At the LDA level, the neutral carbon interstitial in tetragonal Zr4NiGe (I422) (pure-element reservoirs, 24-atom supercell) (remark: doubtful: it includes the strain energy of another functional's geometry) shows a formation enthalpy of -0.55 eV.